Simulation summary

Q: What does r2SCAN meta-GGA give for C15 CaPd2 [Fd-3m]?
A: The volume is 18.9 Å³ per atom.

Task: estimate the DFT (PBEsol) result for Pd2Ni6GeSi7 [Pm] (-1.5% uniaxial strain along [010]).
Answer: density of states within about 0.4 eV of the Fermi level 0.292 states/eV per atom and uniaxial stress, positive in tension -1.247 GPa

Task: estimate the PBE+U result for monoclinic Sr4Cr6TeO16 [C2].
Answer: largest spin moment on one atom 2.860 μB

Q: What does DFT (PBE) give for tetragonal ordered CsPbCl1.5Br1.5 [P-4m2] (ε_biax = +1% in the (001) plane) (remark: doubtful)?
A: The energy relative to the unstrained cell is 1.010 meV/atom.

Task: estimate the r2SCAN meta-GGA result for ZrNi6Ge3Si3 [P-6m2].
Answer: density of states within about 0.4 eV of the Fermi level 0.566 states/eV per atom

Q: What does DFT (PBE) give for tetragonal ordered Sn1.5Ge0.5C [I-4m2] (+2% axial strain in the [110] direction)?
A: The energy relative to the unstrained cell is 2.188 meV/atom and the uniaxial stress, positive in tension is 1.893 GPa.

Task: estimate the r2SCAN meta-GGA result for cubic CoCdCr4O8 [F-43m] (remark: not the ground state).
Answer: hole mass (harmonic mean over directions) 3.720 m_e and largest spin moment on one atom 2.923 μB

Task: estimate the DFT (PBEsol) result for orthorhombic ordered Sn0.5Ge2.5V2 [Imm2].
Answer: density 6.658 g/cm³, mean distance to the nearest neighbour 2.501 Å, lattice constant a 4.655 Å, lattice constant b 15.56 Å, lattice constant c 4.723 Å and mean distance from the V site to its 4 nearest neighbours 2.478 Å

Q: What does GFN1-xTB (tight binding) give for WMoS4 [P-6m2] (-1.5% biaxial strain in the (0001) plane) (remark: doubtful: it relaxed to a cell whose proportions differ from the given one's by over 8%)?
A: The hole mass (harmonic mean over directions) is 0.808 m_e, the energy relative to the unstrained cell is 5.366 meV/atom and the mean in-plane stress, positive in tension is -3.394 GPa.

Task: estimate the PET-OMat-S (machine-learned potential) result for orthorhombic MgGaB2C2 [Pmm2].
Answer: volume 10.9 Å³ per atom

Q: What does r2SCAN meta-GGA give for L12 Pd3Fe [Pm-3m]?
A: The net magnetic moment is 1.10 μB per atom.
Measurements on Pd3Fe (Pm-3m) find a saturation moment per atom of 1.09 μB (Cu3Au type, 0 K, ordered state).

Task: estimate the DFT (PBE) result for cubic Cs2TlBiBr6 [Fm-3m].
Answer: lattice constant a 12.10 Å, density 4.349 g/cm³, mean distance to the nearest neighbour 3.187 Å, shortest distance from Br to its first shell of neighbours 2.877 Å and longest distance from Br to its first shell of neighbours 3.171 Å

Task: estimate the PBE+U result for orthorhombic Eu3Fe2Rh6B6 [Fmmm].
Answer: lattice constant a 5.492 Å, lattice constant b 9.894 Å and lattice constant c 16.84 Å

Task: estimate the DFT (PBEsol) result for orthorhombic Al3As2Sb [Imm2] (ε_biax = +2% in the (001) plane) (remark: doubtful).
Answer: static dielectric constant 12.7

Task: estimate the MS2 result for monoclinic CoNi3Si8 [C2/m] (+2% axial strain in the [010] direction).
Answer: calculated band gap 0.00 eV

Q: What does r2SCAN meta-GGA give for K2CaFeF7 [Imma]?
A: The largest spin moment on one atom is 4.300 μB.

Task: estimate the DFT (PBE) result for orthorhombic K2PbAs2 [Ibam] (in the K2GeAs2 lattice).
Answer: mean distance to the nearest neighbour 2.931 Å and mean distance from the Pb site to its 4 nearest neighbours 2.713 Å

Task: estimate the DFT (PBEsol) result for cubic rubidium sulphide ((001)-plane biaxial strain: -3%, cell clamped out of plane).
Answer: lowest optical phonon at the zone centre (negative if imaginary) 95.59 cm⁻¹

Q: What does HSE06 hybrid DFT give for hexagonal Cs6CuAgO2 [P-6m2] (ε_biax = -0.5% in the (0001) plane) (remark: doubtful: the k-points may have missed a band edge, or a crossing of bands)?
A: The calculated band gap is 2.31 eV.

Q: What does DFT (PBE) give for Sc2In3Al3N8 [Cmm2] (+2.25% shear strain between [100] and [001])?
A: The energy relative to the unstrained cell is 1.794 meV/atom and the shear stress is 1.899 GPa.

Q: What does DFT-LDA give for trigonal CdGe2I6 [P-3m1]?
A: The mean electron effective mass is 0.54 electron masses.

Q: What does MACE-MPA-0 (machine-learned potential) give for rhombohedral ordered InP0.5As0.5 [R3m] (ε_biax = +1.2% in the (11-20) plane)?
A: The volume is 28.5 Å³ per atom.

Q: What does r2SCAN meta-GGA give for rhombohedral ordered In0.6Al0.4N [R3m]?
A: The formation energy is -0.58 eV per atom.

Task: estimate the vdW-DF2 result for cubic PdCd3 [Pm-3m].
Answer: calculated band gap 0.00 eV